{"compound": "MgWO4 (magnesium wolframate)", "space_group": "F-43m", "method": "r2SCAN", "hole effective mass in the heaviest direction [m0]": 3.83, "energy separation between the highest and second-highest valence bands at the VBM k-point [eV]": 0.41, "minimum interband spacing to the next-higher band over near-edge electron states [eV]": 0.29, "smallest energy separation to the next band among states near the valence band maximum [eV]": 0.00}
{"compound": "mercury zinc fluoride (HgZn2F6)", "space_group": "Pbcn", "method": "r2SCAN+rVV10", "hole effective mass in the heaviest direction [m0]": 23.11, "energy separation between the highest and second-highest valence bands at the VBM k-point [eV]": 0.02, "minimum interband spacing to the next-higher band over near-edge electron states [eV]": 0.42, "smallest energy separation to the next band among states near the valence band maximum [eV]": 0.00, "energy of the lowest opposite-spin conduction state above the conduction band minimum [eV]": 0.00, "depth of the highest opposite-spin valence state below the valence band maximum [eV]": 0.00}
{"compound": "Pb3Cu2Si2S8", "space_group": "C2", "method": "r2SCAN+rVV10", "hole effective mass in the heaviest direction [m0]": 10.44, "energy separation between the highest and second-highest valence bands at the VBM k-point [eV]": 0.12, "minimum interband spacing to the next-higher band over near-edge electron states [eV]": 0.41, "smallest energy separation to the next band among states near the valence band maximum [eV]": 0.02, "energy of the lowest opposite-spin conduction state above the conduction band minimum [eV]": 0.00, "depth of the highest opposite-spin valence state below the valence band maximum [eV]": 0.00}
{"compound": "SbO(AsO4)", "space_group": "C2/c", "method": "r2SCAN+rVV10", "hole effective mass in the heaviest direction [m0]": 8.95, "energy separation between the highest and second-highest valence bands at the VBM k-point [eV]": 0.29, "minimum interband spacing to the next-higher band over near-edge electron states [eV]": 2.36, "smallest energy separation to the next band among states near the valence band maximum [eV]": 0.11, "energy of the lowest opposite-spin conduction state above the conduction band minimum [eV]": 0.00, "depth of the highest opposite-spin valence state below the valence band maximum [eV]": 0.00}
{"compound": "ZnAl2O(BO3)2", "space_group": "R32", "method": "r2SCAN+rVV10", "hole effective mass in the heaviest direction [m0]": 10.38, "energy separation between the highest and second-highest valence bands at the VBM k-point [eV]": 0.04, "minimum interband spacing to the next-higher band over near-edge electron states [eV]": 2.39, "smallest energy separation to the next band among states near the valence band maximum [eV]": 0.00}
{"compound": "HgCd2F6", "space_group": "Immm", "method": "r2SCAN+rVV10", "remark": "or more", "hole effective mass in the heaviest direction [m0]": 50}
{"compound": "beryllium indium fluoride (BeInF5)", "space_group": "P-1", "method": "r2SCAN+rVV10", "hole effective mass in the heaviest direction [m0]": 10.36, "energy separation between the highest and second-highest valence bands at the VBM k-point [eV]": 0.06, "minimum interband spacing to the next-higher band over near-edge electron states [eV]": 2.49, "smallest energy separation to the next band among states near the valence band maximum [eV]": 0.01, "energy of the lowest opposite-spin conduction state above the conduction band minimum [eV]": 0.00, "depth of the highest opposite-spin valence state below the valence band maximum [eV]": 0.00}
{"compound": "rubidium cadmium fluoride (Rb2CdF4)", "space_group": "I4/mmm", "method": "r2SCAN", "remark": "or more", "hole effective mass in the heaviest direction [m0]": 50}
{"compound": "GeClF3", "space_group": "R3m", "method": "r2SCAN+rVV10", "hole effective mass in the heaviest direction [m0]": 19.35, "energy separation between the highest and second-highest valence bands at the VBM k-point [eV]": 0.03, "minimum interband spacing to the next-higher band over near-edge electron states [eV]": 4.66, "smallest energy separation to the next band among states near the valence band maximum [eV]": 0.00}
{"compound": "beryllium gallium aluminum iodide (Be3Ga7AlI16)", "space_group": "P1", "method": "r2SCAN+rVV10", "hole effective mass in the heaviest direction [m0]": 21.56, "energy separation between the highest and second-highest valence bands at the VBM k-point [eV]": 0.22, "minimum interband spacing to the next-higher band over near-edge electron states [eV]": 0.03, "smallest energy separation to the next band among states near the valence band maximum [eV]": 0.11, "energy of the lowest opposite-spin conduction state above the conduction band minimum [eV]": 0.00, "depth of the highest opposite-spin valence state below the valence band maximum [eV]": 0.00}
{"compound": "Na2SnCl6 (disodium hexachlorostannate)", "space_group": "R3", "method": "r2SCAN", "hole effective mass in the heaviest direction [m0]": 30.83, "DOS effective mass m_d* for holes [m0]": 21.27, "energy separation between the highest and second-highest valence bands at the VBM k-point [eV]": 0.14, "smallest energy separation to the next band among states near the valence band maximum [eV]": 0.00}
{"compound": "BiCdO2Cl", "space_group": "Cmcm", "method": "r2SCAN+rVV10", "remark": "or more", "hole effective mass in the heaviest direction [m0]": 50}